First-principles data

compound & case & method & remark & result \\
\hline
a-GaZnO (Ga:Zn = 2:1) & Ga atom (bonded to 4 O; 3.55 Å from the defect) at an O vacancy (charge +2; the missing O was bonded to 2 Ga and 1 Zn; nearest metals Ga at 1.9 Å, Ga at 2.2 Å, Zn at 2.5 Å, Ga at 3.4 Å and Ga at 3.5 Å) & HSE06 on r²SCAN geometries & such values missed their lab check; a learned potential made the glass & ⁷¹Ga C_Q -19.6 MHz \\
a-InGaO (In:Ga = 1:5) & Ga atom (bonded to 6 O; 2.53 Å from the defect) at interstitial H (charge +1; as a hydroxyl; nearest metals Ga at 2.3 Å, In at 2.4 Å, Ga at 2.5 Å, In at 2.7 Å and Ga at 2.8 Å) & r2SCAN meta-GGA & such values missed their lab check; a learned potential made the glass & ⁷¹Ga C_Q 13.3 MHz; quadrupole asymmetry parameter η 0.45 \\